{"compound": "a-InGaZnO4 (cooling rate 3 K/ps)", "system": "O atom (neighbours In at 2.07 Å (which has 6 O), In at 2.10 Å (5 O), In at 2.18 Å (5 O)), defect-free, quenched sample 2, 1 eV broadening, energy scale calibrated to ZnO's measured peak", "method": "LAK with a full core hole on r2SCAN geometries", "remark": "such values missed their lab check; a learned potential made the glass", "O K-edge absorption threshold (taken at a cross-section of 0.25 Mb) [eV]": 531.40, "intensity-weighted mean energy of the O K-edge absorption (528–548 eV) [eV]": 537.77, "O K-edge XAS peak position (1st of 2 peaks) [eV]": 533.0, "hν at the 2nd of 2 O K-edge absorption maxima [eV]": 535.8}
{"compound": "amorphous In-Ga-Zn-O (In:Ga:Zn = 1:3:6)", "system": "O atom (of a hydroxyl; neighbours Ga at 1.89 Å (which has 4 O), Zn at 2.06 Å (4 O); H at 0.965 Å; 0.97 Å from the defect) at interstitial H (charge +1; as a hydroxyl; nearest metals Ga at 2.4 Å, Zn at 2.6 Å, Zn at 2.7 Å, Zn at 2.8 Å and Ga at 3.2 Å), 1 eV broadening, energy scale calibrated to ZnO's measured peak", "method": "r2SCAN with half a core hole", "remark": "such values missed their lab check; a learned potential made the glass", "O K-edge absorption threshold (taken at a cross-section of 0.25 Mb) [eV]": 533.92, "intensity-weighted mean energy of the O K-edge absorption (528–548 eV) [eV]": 540.24, "O K-edge XAS peak position (1st of 2 peaks) [eV]": 538.3, "hν at the 2nd of 2 O K-edge absorption maxima [eV]": 542.4}